Simulation summary

PBE run on H in Rh with 10000 ppm of Ti impurities (+1.5 GPa, 150 °C) (remark: positive pressure is hydrostatic tension) finished: binding energy of the trap = 0.0320 eV
Our DFT code (PBEsol) run on Si: silicon with 1 As and 3 Si added, in charge state +2, structure 3adf91 finished: relative energy (starting structure = 0) = 0.35 eV
Quantum ESPRESSO (PBE, charged gate) run on H|Ge1Si1|H at +0.45% strain with 15×10¹² electrons per cm² finished: band gap change due to the Stark effect = 23 meV
r2SCAN run on (0001) Mg2ThN2 surface (space group P-3m1) finished: work function φ = 3.31 eV